V4GaC3 (P63/mmc); DFT (r2SCAN); magnetic moment 0.00 μB/atom
MgZn$_3$Se$_4$ (#121); NEVPT2; energy of Co²⁺'s ⁴T1(F) band 0.766 eV; energy of Co²⁺'s ⁴T1(P) band 2.31 eV